Calculated properties

r²SCAN predicts that orthorhombic LiMnZnSb$_{2}$ (space group I2$_{1}$2$_{1}$2$_{1}$) has a magnetic moment of 0.8 μB per atom.

r²SCAN gives hexagonal Ba$_{2}$Fe$_{2}$Al$_{2}$H$_{13}$ (space group P$\bar{6}$) a formation energy per atom of -0.3 eV per atom.

r2SCAN+rVV10 gives Ca2N (space group P-3m1) a formation energy per atom of -0.9 eV per atom.

r²SCAN gives orthorhombic Mn$_{2}$PN$_{3}$ (space group Cmc2$_{1}$) a maximum altermagnetic splitting ΔE$_{max}$ of 0.24 eV and an average altermagnetic (AM) splitting of opposite-spin bands of 0.041 eV.